Calculated properties

Substitutional Au on the Ga site at the Ga-core vacancy-type Frank partial in cubic GaAs [F$\bar{4}$3m] (Burgers vector b = 1/3⟨111⟩, dislocation line ∥ ⟨110⟩, stacking fault plane (111), most stable core found, defect spacing along the line 16.0 Å) was studied in dielectric-dependent r²SCAN hybrid on r²SCAN geometries (remark: the same calculation in r2SCAN missed its lab check in Si), where its dislocation binding energy with the Fermi level at the middle of the band gap, positive if attractive, defect charge -1 in the bulk and 0 at the dislocation core equals 1.79 eV.

Interstitial silicon at an a-type threading edge dislocation (TED) in hexagonal SiC [P6$_{3}$mc] (4H, Burgers vector b = 1/3⟨11-20⟩, dislocation line ∥ [0001], (1$\bar{1}$00) glide plane, most stable core found, one defect every 10.1 Å along the dislocation) was studied in HSE06 on r²SCAN geometries (remark: the same calculation in r2SCAN missed its lab check in Si; may not be converged with the cell's size; a better reconstructed core would probably bind less; may include the metastable core's own relaxation), where its binding energy to the dislocation (positive = attractive) at a Fermi level 0.97 eV above the VBM equals 9.75 eV and its binding energy to the dislocation (positive = attractive) at a Fermi level 1.89 eV above the VBM equals 11.19 eV.

Hf_i at the core of the undissociated 60° dislocation in cubic Si [Fd$\bar{3}$m] (Burgers vector 1/2⟨110⟩, line along ⟨110⟩, glide plane (111), core structure: glide set, with a 5/7 ring and its core atoms paired along the line, one defect per 15.4 Å of line) was studied in HSE06 on r²SCAN geometries (remark: the same calculation in r2SCAN missed its lab check), where its segregation energy to the dislocation for charge state +1, sign chosen so that positive means attraction equals 1.38 eV and its segregation energy to the dislocation for charge state 0, sign chosen so that positive means attraction equals 1.73 eV.

Within HSE06 on r²SCAN geometries, Cd on Al's site at the threading screw (c-type) dislocation in AlN [P63mc] (Burgers vector [0001], line along [0001], lowest core structure found, one defect per 10.0 Å of line) (remark: the same calculation in r2SCAN missed its lab check in Si) is found to have a segregation energy to the dislocation for charge state -1, sign chosen so that positive means attraction of 2.78 eV and a segregation energy to the dislocation for charge state 0, sign chosen so that positive means attraction of 3.83 eV.

Ru on Ag's site at the 1/2⟨110⟩ edge dislocation in Ag [Fm-3m] (Burgers vector 1/2⟨110⟩, line along ⟨112⟩, glide plane (111), one defect per 9.9 Å of line) was studied in RPBE on PBEsol geometries (remark: the same calculation in r2SCAN missed its lab check), where its defect–dislocation binding energy, positive for attraction equals 0.00 eV.

Within HSE06 on r²SCAN geometries, N on an interstitial site at the 90° Lomer dislocation in cubic Ge [Fd$\bar{3}$m] (Burgers vector 1/2⟨110⟩, line along ⟨110⟩, glide plane (001), core structure: 5/7 ring, one defect per 16.1 Å of line) (remark: the same calculation in r2SCAN missed its lab check in Si; may be much too strong, as the cell's other dislocations add to the shear; an electronic state is unsure; the crystal between the cell's cores is strongly sheared) is found to have a segregation energy to the dislocation for charge state +1, sign chosen so that positive means attraction of 1.46 eV and a segregation energy to the dislocation for charge state -1, sign chosen so that positive means attraction of 1.81 eV.

In on B's site at the P core of the 30° Shockley partial in BP [F-43m] (Burgers vector 1/6⟨112⟩, line along ⟨110⟩, glide plane (111), core structure: glide set, with its core atoms paired along the line, one defect per 12.8 Å of line) was studied in dielectric-dependent r²SCAN hybrid on r²SCAN geometries (remark: the same calculation in r2SCAN missed its lab check in Si), where its segregation energy to the dislocation for charge state 0, sign chosen so that positive means attraction equals 1.48 eV.

Within DFT (r2SCAN), substitutional As on the Al site at the As-core 90° Shockley partial in cubic AlAs [F$\bar{4}$3m] (Burgers vector 1/6⟨112⟩, line along ⟨110⟩, glide plane (111), core structure: glide set, with the double-period reconstruction, one defect per 16.1 Å of line) (remark: this method missed its lab check in Si) is found to have a binding energy to the dislocation (positive = attractive) at a Fermi level 0.78 eV above the VBM of 0.93 eV and a binding energy to the dislocation (positive = attractive) at a Fermi level 1.18 eV above the VBM of 1.63 eV.

Within DFT (PBEsol), substitutional Mn on the Pt site at the 1/2⟨110⟩ 60° dislocation in cubic Pt [Fm$\bar{3}$m] (1/2⟨110⟩(111) slip system, dislocation line along ⟨110⟩, one defect every 8.3 Å along the dislocation) (remark: the same calculation in r2SCAN missed its lab check in other metals; only the best place tried, as it's hardly bound or is repelled) is found to have a defect–dislocation binding energy, positive for attraction of 0.02 eV.

Be_i at the 30° As-core Shockley partial in cubic BAs [F$\bar{4}$3m] (Burgers vector 1/6⟨112⟩, line along ⟨110⟩, glide plane (111), core structure: glide set, with its core atoms paired along the line, one defect per 13.5 Å of line) was studied in DFT (r2SCAN) (remark: this method missed its lab check in Si), where its segregation energy to the dislocation for charge state 0, sign chosen so that positive means attraction equals 2.98 eV.

Within DFT (r2SCAN), interstitial fluorine at an a-type threading edge dislocation (TED) in hexagonal GaN [P6$_{3}$mc] (Burgers vector 1/3⟨11-20⟩, line along [0001], glide plane (1-100), core structure: 8 ring, one defect per 10.4 Å of line) (remark: this method missed its lab check in Si; the clean core has a lower form, which was corrected for; the core shifts or is rebuilt, so it depends on the defects' spacing) is found to have a segregation energy to the dislocation for charge state -1, sign chosen so that positive means attraction of 3.83 eV, a segregation energy to the dislocation for charge state +1, sign chosen so that positive means attraction of 4.58 eV and a segregation energy to the dislocation for charge state 0, sign chosen so that positive means attraction of 4.50 eV.

Within HSE06 on r²SCAN geometries, Zn_i at the 90° Ga-core Shockley partial in cubic GaSb [F$\bar{4}$3m] (Burgers vector 1/6⟨112⟩, line along ⟨110⟩, glide plane (111), core structure: glide set, with the double-period reconstruction, one defect per 17.3 Å of line) (remark: the same calculation in r2SCAN missed its lab check in Si; an electronic state is unsure) is found to have a binding energy to the dislocation (positive = attractive) at a Fermi level 0.1 eV above the VBM of 1.25 eV and a binding energy to the dislocation (positive = attractive) at a Fermi level 0.68 eV above the VBM of 0.79 eV.

Ir_Ta at the 71° mixed 1/2⟨111⟩ dislocation in cubic Ta [Im$\bar{3}$m] (1/2⟨111⟩(110) slip system, dislocation line along ⟨111⟩, one defect every 8.5 Å along the dislocation) was studied in RPBE on PBEsol geometries (remark: the same calculation in r2SCAN missed its lab check), where its defect–dislocation binding energy, positive for attraction equals 0.33 eV.